Computed values

Q: What does PBEsol give for Ru self-diffusion along the coincidence interface of Ru(0001) with TiN(001) (matched at 16:11 surface cells, rotated by 4.3°, TiN strained by 3.1% and -0.2%) (remark: the same calculation in r2SCAN missed its lab check; an idealized interface)?
A: The Em(V_Ru) along [2-1-10] is 2.12 eV, the Em(V_Ru) along [01-10] is 2.12 eV, the Ru self-interstitial Em ∥ [2-1-10] is 0.97 eV and the Ru self-interstitial Em ∥ [01-10] is 0.97 eV.